GaRh3La2Ge4 [P-4m2] by r2SCAN meta-GGA => PDOS(E_F) of germanium 4p orbitals per eV per atom of Ge 0.37
Al5Fe6V [P2/m] by r2SCAN meta-GGA => normalized volume derivative of the magnetic moment, (V/M)(dM/dV) 3.32, bulk modulus of elasticity 114 GPa
SnGa4In [P6/mmm] by r2SCAN meta-GGA => reflectivity (450 nm) 81 %, reflectivity (550 nm) 78 %, reflectivity (633 nm) 74 %, reflectivity (650 nm) 73 %
TlCaBiO4 [Imma] by HSE06 hybrid DFT => theoretical E_g^dir 2.68 eV, theoretical E_g^SOC 2.10 eV, theoretical minimum direct band gap with spin-orbit coupling 2.66 eV
KFr4Br5 [I4/m] by HSE06 hybrid DFT => theoretical E_g 5.03 eV
IrNiVNb [Pmmm] by r2SCAN meta-GGA => V/N 13.9 Å3/atom
Ca2NiC4 [Ibam] by r2SCAN meta-GGA => NN C–C separation 1.28 Å, nearest-neighbour Ni–C distance 2.00 Å, nearest-neighbour Ca–C distance 2.54 Å
Zr6AlSn [P-6m2] by r2SCAN meta-GGA => perceptual lightness L* 79, CIELAB a* (+ red, − green) 0.00, b* value 0.00, metric chroma C*_ab 0.00
Bi2MnTi6 [P-62m] by r2SCAN meta-GGA => average Bader charge of Ti 0.94 e, average Bader charge of Mn -2.31 e, average Bader charge of Bi -1.65 e
GeF3 [P42/mcm] by HSE06 hybrid DFT => theoretical E_g 5.42 eV
TlCsBr3 [R-3] by r2SCAN+rVV10 => nearest-neighbour Tl–Br distance 2.76 Å, nearest-neighbour Cs–Br distance 3.69 Å
Co5Mn [Cmmm] by r2SCAN meta-GGA => reflectance trough wavelength 700 nm, dip reflectivity R_dip 52 %
YIrAl5 [P4/mmm] by r2SCAN meta-GGA (remark: metallic, and in good metals electrons carry most of the heat) => Wiedemann–Franz electronic thermal conductivity at 300 K 59 W/m-K, K/G 1.41, longitudinal speed of sound 6.17 km s⁻¹, shear wave velocity 3.73 km s⁻¹, mean sound speed 4.12 km s⁻¹, Debye characteristic temperature 467 K, κ_L,min 1.1 W/m-K
Ni2La3Ca2 [C2/m] by r2SCAN meta-GGA => absorption cross section per unit volume of a small sphere in water from 400 to 700 nm 23 μm²/μm³, absorption cross section per unit volume of a small sphere in water from 700 to 1350 nm 5.3 μm²/μm³
Al2Zn2Sr3 [Pbcm] by r2SCAN meta-GGA => V/N 28.2 Å3/atom
Ca3Nb4O12F2 [R-3m] by r2SCAN meta-GGA => EFG tensor eigenvalue V_zz for Ca -4.51 ×10²¹ V/m², (V_xx − V_yy)/V_zz at the Ca site 0.25, abs(C_Q) for Ca 4.45 MHz, highest pure quadrupole resonance frequency of calcium 0.948 MHz, EFG tensor eigenvalue V_zz for F -1.79 ×10²¹ V/m², (V_xx − V_yy)/V_zz at the F site 0.00
TaKSiS5 [P-1] by r2SCAN meta-GGA => incompressibility 21 GPa
C8H10ClNO3 [P-1] by r2SCAN+rVV10 => average Bader charge of C 0.33 e, average Bader charge of H 0.32 e, average Bader charge of O -1.23 e, average Bader charge of N -1.37 e, average Bader charge of Cl -0.76 e
NpSc3Na4S8 [R-3m] by r2SCAN shifted to the HSE06 gap => static index of refraction (electronic only) 2.47, electronic dielectric constant 6.08, refractive index at 589 nm 2.73, birefringence in the long-wavelength limit 0.400, birefringence value (Δn) at λ = 589 nm 0.613, direct absorption onset at α = 1 μm⁻¹ 1.44 eV
La6CoNiAg2 [R-3] by r2SCAN meta-GGA => EFG tensor eigenvalue V_zz for Ag -6.50 ×10²¹ V/m², (V_xx − V_yy)/V_zz at the Ag site 0.00
Au8CuSi2 [Immm] by r2SCAN meta-GGA => unscreened Drude plasma energy 5.78 eV, lowest bare plasma energy over all polarisations 5.12 eV, lowest plasmon frequency 11.79 eV, localised surface plasmon Q factor (−ε_1/ε_2) for 633 nm light 0.70, fraction of incident sunlight absorbed by an opaque specimen 30 %, visible transmittance T_vis at a film thickness of 10 nm 25 %
PaCeNa2Te4 [P2/m] by r2SCAN+rVV10 => local magnetic moment on Ce 1.15 μB, local magnetic moment on Pa 1.47 μB
Rh3MgSc2 [P4/mmm] by r2SCAN meta-GGA => reflectance trough wavelength 410 nm, dip reflectivity R_dip 32 %
Mn4CrSe8 [R-3m] by r2SCAN meta-GGA => magnetic moment 1.38 μ_B/atom